When Mo on C's site in 4H-SiC (P63mc) (4H polytype, hexagonal (h) C site, charge +2, Mo relaxed off the site, like an interstitial beside a vacancy, no free-carrier scattering, 1e20 defects/cm³, averaged over directions) is calculated with HSE06 (partly with r2SCAN force constants) + T-matrix and Boltzmann transport (remark: the same calculation in r2SCAN missed its lab check on dopants that give free carriers; the defect's scattering is probably a little low; from a small supercell, whose images affect the defect strongly), the κ_lat at 300 K with the defect modeled as a pure force-constant perturbation is 168 W/m·K.
We ran r2SCAN + T-matrix and Boltzmann transport on Ba substituting for Mg in magnesium monoxide (MgO) (neutral, 1e20 defects/cm³) (remark: this method missed its lab check) and found that its lattice thermal conductivity at 300 K with defect scattering from the mass difference only is 43.1 W/m·K and its κ_lat at 300 K with the defect modeled as a pure force-constant perturbation is 35.8 W/m·K.
We ran HSE06 (partly with r2SCAN force constants) + T-matrix and Boltzmann transport on substitutional Ru in cubic diamond (carbon) (neutral) (remark: the same calculation in r2SCAN missed its lab check; from a small supercell, whose images affect the defect strongly) and found that its phonon thermal conductivity at 300 K and a defect density of 1 × 10¹⁷ cm⁻³ is 2580 W/m·K, its phononic thermal conductivity at 300 K with 1 × 10¹⁸ defects per cubic centimeter is 2400 W/m·K, its phononic thermal conductivity at 300 K with 1 × 10¹⁹ defects per cubic centimetre is 1690 W/m·K and its lattice thermal conductivity at 300 K for a defect concentration of 1 × 10²⁰ cm⁻³ is 582 W/m·K.
When Se substituting for N in aluminium nitride (AlN) (charge +1, no free-carrier scattering, 1e20 defects/cm³) is calculated with PBEsol (partly with r2SCAN force constants) + T-matrix and Boltzmann transport (remark: the same calculation in r2SCAN missed its lab check on dopants that give free carriers; the defect's scattering is probably a little low), the phonon thermal conductivity normal to the c-axis at 300 K is 119 W/m·K and the lattice thermal conductivity along the c axis at 300 K is 117 W/m·K.
We ran HSE06 (partly with r2SCAN force constants) + T-matrix and Boltzmann transport on P on B's site in cubic BAs (F-43m) (charge +2, no free-carrier scattering, 1e20 defects/cm³) (remark: the same calculation in r2SCAN missed its lab check on dopants that give free carriers; from a small supercell, whose images affect the defect strongly) and found that its lattice contribution to thermal conductivity at 300 K including boundary scattering with Lb = 20 nm is 21.7 W/m·K, its lattice contribution to thermal conductivity at 300 K including boundary scattering with Lb = 100 nm is 71.0 W/m·K and its lattice contribution to thermal conductivity at 300 K including boundary scattering with Lb = 1000 nm is 189 W/m·K.
When P substituting for Al in α-aluminum(III) oxide (charge -2, P relaxed off the site, no free-carrier scattering, 1e20 defects/cm³, averaged over directions) is calculated with r2SCAN + T-matrix and Boltzmann transport (remark: this method missed its lab check on dopants that give free carriers), the lattice thermal conductivity at 300 K with defect scattering from the mass difference only is 39.4 W/m·K.
When Ga substituting for In in indium monophosphide (InP) (neutral) is calculated with r2SCAN + T-matrix and Boltzmann transport (remark: this method missed its lab check), the phonon thermal conductivity at 300 K and a defect density of 1 × 10¹⁷ cm⁻³ is 64.2 W/m·K, the phononic thermal conductivity at 300 K with 1 × 10¹⁸ defects per cubic centimeter is 63.6 W/m·K, the phononic thermal conductivity at 300 K with 1 × 10¹⁹ defects per cubic centimetre is 59.0 W/m·K, the lattice thermal conductivity at 300 K for a defect concentration of 1 × 10²⁰ cm⁻³ is 39.5 W/m·K and the lattice thermal conductivity at 300 K for a defect concentration of 1 × 10²¹ cm⁻³ is 17.5 W/m·K.
When an interstitial B atom in aluminium arsenide (AlAs) (charge +1, no free-carrier scattering, 1e20 defects/cm³) is calculated with HSE06 (partly with r2SCAN force constants) + T-matrix and Boltzmann transport (remark: the same calculation in r2SCAN missed its lab check on dopants that give free carriers; the defect's scattering is probably a little low; from a small supercell, whose images affect the defect strongly), the lattice contribution to thermal conductivity at 300 K including boundary scattering with Lb = 20 nm is 6.78 W/m·K, the lattice contribution to thermal conductivity at 300 K including boundary scattering with Lb = 100 nm is 13.5 W/m·K and the lattice contribution to thermal conductivity at 300 K including boundary scattering with Lb = 1000 nm is 21.9 W/m·K.
When Ta substituting for B in boron nitride (BN) (#216) (charge +2, no free-carrier scattering, 1e20 defects/cm³) is calculated with r2SCAN + T-matrix and Boltzmann transport (remark: this method missed its lab check on dopants that give free carriers; the defect's scattering is probably a little low), the lattice contribution to thermal conductivity at 300 K including boundary scattering with Lb = 20 nm is 53.5 W/m·K, the lattice contribution to thermal conductivity at 300 K including boundary scattering with Lb = 100 nm is 122 W/m·K and the lattice contribution to thermal conductivity at 300 K including boundary scattering with Lb = 1000 nm is 187 W/m·K.
We ran HSE06 (partly with r2SCAN force constants) + T-matrix and Boltzmann transport on an interstitial O atom in zinc-blende boron monophosphide (#216) (neutral, 1e20 defects/cm³) (remark: the same calculation in r2SCAN missed its lab check; from a small supercell, whose images affect the defect strongly) and found that its lattice contribution to thermal conductivity at 300 K including boundary scattering with Lb = 20 nm is 29.7 W/m·K, its lattice contribution to thermal conductivity at 300 K including boundary scattering with Lb = 100 nm is 73.0 W/m·K and its lattice contribution to thermal conductivity at 300 K including boundary scattering with Lb = 1000 nm is 138 W/m·K.
When monoclinic HfO2 (P21/c) (averaged over directions) is calculated with HSE06 (partly with r2SCAN force constants) + Boltzmann transport (3- and 4-phonon scattering) (remark: not checked against measurements; the host's anharmonic force constants fit less well than usual), the κph at 300 K for monoisotopic material is 13.1 W/m·K.